First-principles data

revPBE predicts that ZnCd3SSe3 (Pm, No. 6) (+2.4% biaxial strain in the (001) plane, other dimensions held) has a computed direct band gap of 0.600 eV.

PBE predicts that ramsdellite MnO2 (remark: doubtful) has an average electron effective mass of 2.31 m_0.

mBJ predicts that Ge2ZrTiO6 (P4/mmm, No. 123) (remark: doubtful) has a harmonic average of the effective mass of holes over crystal directions of 1.764 m_0.

r2SCAN predicts that cubic TiSrO3 (remark: doubtful) has a harmonic average of the effective mass of holes over crystal directions of 1.145 m_0.